[Boltzmann equation in PET-MAD, on a structure that the potential relaxed and DFT didn't, with Sr's mass set to 40.1] Sr3Ga2Ge4O14 in P321, temperature: 300, mass of: Sr, mass: 40.1: relative coherence contribution to the lattice thermal conductivity at 300 K (BTE, machine-learned potential, mass of one element modified) = 16.73 %, 4ph share of the total scattering rate of heat-carrying phonons at 300 K (phonon BTE with an ML potential, mass substitution on one element) = 5.6 %, phonon mean free path at 50% cumulative lattice thermal conductivity at 300 K (BTE, machine-learning potential, one element's mass changed) = 23.3 nm, phonon BTE thermal conductivity in the a direction at 300 K from an ML potential with a modified mass for one atomic species = 2.58 W/m·K, lattice thermal conductivity along the b axis at 300 K from the Boltzmann transport equation using a machine-learning potential with the atomic mass of one element changed = 2.58 W/m·K, phonon thermal conductivity in the c direction at 300 K from the Boltzmann transport equation using a machine-learned interatomic potential, with one element's mass altered = 3.41 W/m·K
[Boltzmann equation in PET-MAD, on a structure that the potential relaxed and DFT didn't, with Pt's mass set to 96] PtSn2O6 in P42/mnm, temperature: 300, mass of: Pt, mass: 96.0: relative coherence contribution to the lattice thermal conductivity at 300 K (BTE, machine-learned potential, mass of one element modified) = 1.84 %, 4ph share of the total scattering rate of heat-carrying phonons at 300 K (phonon BTE with an ML potential, mass substitution on one element) = 9.3 %, phonon mean free path at 50% cumulative lattice thermal conductivity at 300 K (BTE, machine-learning potential, one element's mass changed) = 55.7 nm, phonon BTE thermal conductivity in the a direction at 300 K from an ML potential with a modified mass for one atomic species = 22.65 W/m·K, lattice thermal conductivity along the b axis at 300 K from the Boltzmann transport equation using a machine-learning potential with the atomic mass of one element changed = 22.65 W/m·K, phonon thermal conductivity in the c direction at 300 K from the Boltzmann transport equation using a machine-learned interatomic potential, with one element's mass altered = 23.34 W/m·K
[Boltzmann equation in PET-MAD, on a structure that the potential relaxed and DFT didn't, with Y's mass set to 45] YVO4 in I41/amd, temperature: 300, grain: 20, mass of: Y, mass: 45.0: relative coherence contribution to the lattice thermal conductivity at 300 K (BTE, machine-learned potential, mass of one element modified) = 4.52 %, 4ph share of the total scattering rate of heat-carrying phonons at 300 K (phonon BTE with an ML potential, mass substitution on one element) = 10.2 %, phonon mean free path at 50% cumulative lattice thermal conductivity at 300 K (BTE, machine-learning potential, one element's mass changed) = 26.5 nm, phonon BTE thermal conductivity in the a direction at 300 K from an ML potential with a modified mass for one atomic species = 9.08 W/m·K, lattice thermal conductivity along the b axis at 300 K from the Boltzmann transport equation using a machine-learning potential with the atomic mass of one element changed = 9.08 W/m·K, phonon thermal conductivity in the c direction at 300 K from the Boltzmann transport equation using a machine-learned interatomic potential, with one element's mass altered = 15.98 W/m·K
[Boltzmann equation in PET-MAD, on a structure that the potential relaxed and DFT didn't, with Cd's mass set to 65.4] ordered Cd0.2Zn0.8Te in I-4, temperature: 300, mass of: Cd, mass: 65.4: relative coherence contribution to the lattice thermal conductivity at 300 K (BTE, machine-learned potential, mass of one element modified) = 0.88 %, 4ph share of the total scattering rate of heat-carrying phonons at 300 K (phonon BTE with an ML potential, mass substitution on one element) = 26.0 %, phonon mean free path at 50% cumulative lattice thermal conductivity at 300 K (BTE, machine-learning potential, one element's mass changed) = 505.0 nm, phonon BTE thermal conductivity in the a direction at 300 K from an ML potential with a modified mass for one atomic species = 16.21 W/m·K, lattice thermal conductivity along the b axis at 300 K from the Boltzmann transport equation using a machine-learning potential with the atomic mass of one element changed = 16.21 W/m·K, phonon thermal conductivity in the c direction at 300 K from the Boltzmann transport equation using a machine-learned interatomic potential, with one element's mass altered = 14.85 W/m·K
[Boltzmann equation in PET-MAD, on a structure that the potential relaxed and DFT didn't, with Cu's mass set to 54.7] Cu2ZnSnS4 in I-4, temperature: 300, mass of: Cu, mass: 54.7: relative coherence contribution to the lattice thermal conductivity at 300 K (BTE, machine-learned potential, mass of one element modified) = 2.00 %, 4ph share of the total scattering rate of heat-carrying phonons at 300 K (phonon BTE with an ML potential, mass substitution on one element) = 20.0 %, phonon mean free path at 50% cumulative lattice thermal conductivity at 300 K (BTE, machine-learning potential, one element's mass changed) = 175.4 nm, phonon BTE thermal conductivity in the a direction at 300 K from an ML potential with a modified mass for one atomic species = 7.65 W/m·K, lattice thermal conductivity along the b axis at 300 K from the Boltzmann transport equation using a machine-learning potential with the atomic mass of one element changed = 7.65 W/m·K, phonon thermal conductivity in the c direction at 300 K from the Boltzmann transport equation using a machine-learned interatomic potential, with one element's mass altered = 7.91 W/m·K
[Boltzmann equation in PET-OMat, on a structure that the potential relaxed and DFT didn't, with P's mass set to 74.9] AcP in Fm-3m, temperature: 300, mass of: P, mass: 74.9: relative coherence contribution to the lattice thermal conductivity at 300 K (BTE, machine-learned potential, mass of one element modified) = 0.00 %, 4ph share of the total scattering rate of heat-carrying phonons at 300 K (phonon BTE with an ML potential, mass substitution on one element) = 14.0 %, phonon mean free path at 50% cumulative lattice thermal conductivity at 300 K (BTE, machine-learning potential, one element's mass changed) = 36.6 nm, phonon BTE thermal conductivity in the a direction at 300 K from an ML potential with a modified mass for one atomic species = 9.39 W/m·K, lattice thermal conductivity along the b axis at 300 K from the Boltzmann transport equation using a machine-learning potential with the atomic mass of one element changed = 9.39 W/m·K, phonon thermal conductivity in the c direction at 300 K from the Boltzmann transport equation using a machine-learned interatomic potential, with one element's mass altered = 9.39 W/m·K
[Boltzmann equation in PET-MAD, on a structure that the potential relaxed and DFT didn't, with Mg's mass set to 55.9] Mg3P2O8 in P21/c, temperature: 300, mass of: Mg, mass: 55.9: relative coherence contribution to the lattice thermal conductivity at 300 K (BTE, machine-learned potential, mass of one element modified) = 5.41 %, 4ph share of the total scattering rate of heat-carrying phonons at 300 K (phonon BTE with an ML potential, mass substitution on one element) = 3.6 %, phonon mean free path at 50% cumulative lattice thermal conductivity at 300 K (BTE, machine-learning potential, one element's mass changed) = 34.0 nm, phonon BTE thermal conductivity in the a direction at 300 K from an ML potential with a modified mass for one atomic species = 5.27 W/m·K, lattice thermal conductivity along the b axis at 300 K from the Boltzmann transport equation using a machine-learning potential with the atomic mass of one element changed = 7.14 W/m·K, phonon thermal conductivity in the c direction at 300 K from the Boltzmann transport equation using a machine-learned interatomic potential, with one element's mass altered = 5.65 W/m·K
[Boltzmann equation in PET-MAD, on a structure that the potential relaxed and DFT didn't, with Sn's mass set to 47.9] Ca2Sn3O8 in C2/m, temperature: 300, mass of: Sn, mass: 47.9: relative coherence contribution to the lattice thermal conductivity at 300 K (BTE, machine-learned potential, mass of one element modified) = 3.26 %, 4ph share of the total scattering rate of heat-carrying phonons at 300 K (phonon BTE with an ML potential, mass substitution on one element) = 3.4 %, phonon mean free path at 50% cumulative lattice thermal conductivity at 300 K (BTE, machine-learning potential, one element's mass changed) = 50.6 nm, phonon BTE thermal conductivity in the a direction at 300 K from an ML potential with a modified mass for one atomic species = 8.15 W/m·K, lattice thermal conductivity along the b axis at 300 K from the Boltzmann transport equation using a machine-learning potential with the atomic mass of one element changed = 12.85 W/m·K, phonon thermal conductivity in the c direction at 300 K from the Boltzmann transport equation using a machine-learned interatomic potential, with one element's mass altered = 12.84 W/m·K